Calculated properties

Compound	Case	Theory	Mean bond length from Ge to the ligand's alcohol O [Å]	Mean length of the Ge–O bonds to the ligand's carboxyl donors [Å]	Mean Ge–OH bond distance [Å]	Number of H-bonds donated to outer-shell waters	Number of H-bonds accepted from outer-shell waters
[Ge(C4H3O6)(OH)3]²⁻(aq)	trigonal bipyramidal, singlet, ligand bound by 1 alcohol O and 1 carboxyl O, protonated at alcohol O; ligand, in any protonation state: L-tartrate	B3LYP-D4/C-PCM with 12 explicit outer waters	1.816	2.027	1.820	3	11